Computed values

We ran HSEsol on BaZnOTe (P63mc) and found that its net magnetic moment μ is 0.00 μB/atom.
We ran r²SCAN+rVV10 on Cs2CaSnBr6 (Fm-3m) and found that its net magnetic moment μ is 0.00 μB/atom.
We ran DFT-r2SCAN on Na3MgNbO5 (C2/c) and found that its net magnetic moment μ is 0.00 μB/atom.
We ran DFT-PBE on Li2FeS2 (P3m1) and found that its net magnetic moment μ is 0.00 μB/atom.
We ran DFT-r2SCAN on RbAgBr3 (P21/c) and found that its net magnetic moment μ is 0.00 μB/atom.
When CoMnFe2O6 (Ibca) is calculated with r²SCAN+U, the net magnetic moment μ is 0.00 μB/atom.
When RbMnFeCl6 (Pmmm) is calculated with r²SCAN+U+rVV10, the net magnetic moment μ is 0.00 μB/atom.
When silver molybdate (Fd-3m) is calculated with r²SCAN+rVV10, the net magnetic moment μ is 0.00 μB/atom.